{"compound": "Ge_2O≡Ge• dangling bond with added OH, near the GeO2/Ge(001) interface", "system": "at a depth of 0.8 Å in the Ge from interface 1", "method": "DFT-HSE06", "remark": "one site in one model; shallow levels aren't counted; a lower structure may be missing; the passivant also bonds to other atoms; its depth differs with its charge", "stable charge across the gap of Ge [e]": 0.00}